PBEsol run on tetragonal Al3Ru2 (I4/mmm, #139) finished: ρλ along the c-axis = 30.63 10⁻¹⁶ Ω m²
PBEsol run on tetragonal PdMoHf4 (P4/mmm, #123), fixed Ti4MoPd cell finished: ρλ along the c-axis = 11.35 10⁻¹⁶ Ω m²
r2SCAN run on CuAu2InSb2 (P-4m2), on the lattice of AgAu2InSb2 finished: ρλ along the c-axis = 19.55 10⁻¹⁶ Ω m²
r2SCAN run on Mg2Zr2Zn (I4/mmm) finished: ρλ along the c-axis = 54.11 10⁻¹⁶ Ω m²
r2SCAN run on V2WTi2 (R-3m) finished: ρλ along the c-axis = 13.73 10⁻¹⁶ Ω m²
r2SCAN run on tetragonal In3Ge (I4/mmm, #139), fixed In3Sn cell finished: ρλ along the c-axis = 7.336 10⁻¹⁶ Ω m²
r2SCAN run on LaCoNiB2 (I-4m2) finished: ρλ along the c-axis = 10.57 10⁻¹⁶ Ω m²
PBEsol run on trigonal W5Ta (P-3m1, #164) finished: ρλ along the c-axis = 9.306 10⁻¹⁶ Ω m²
r2SCAN run on tetragonal La2CdN2 (I4/mmm, #139) finished: ρλ along the c-axis = 16.22 10⁻¹⁶ Ω m²
r2SCAN run on tetragonal AgNiBa2N (P4/mmm, #123) finished: ρλ along the c-axis = 14.26 10⁻¹⁶ Ω m²
r2SCAN run on tetragonal Pt3Sc2Ca (P4/mmm, #123) finished: ρλ along the c-axis = 10.26 10⁻¹⁶ Ω m²
r2SCAN run on BaAu2B2 (I4/mmm) finished: ρλ along the c-axis = 22.45 10⁻¹⁶ Ω m²